DFT results

- LiSmSe2 (No. 141): DFT (PBE) (remark: 4f moments left out) net moment 0.00 μB/atom
- NaV2O4 (Pmmn): r²SCAN+U (remark: the magnetic order is undecided) net moment 0.43 μB/atom
- Cr2ReB (Cmcm): r2SCAN meta-GGA net moment 0.00 μB/atom
- NaMgFe2O4 (No. 166): r2SCAN meta-GGA net moment 0.00 μB/atom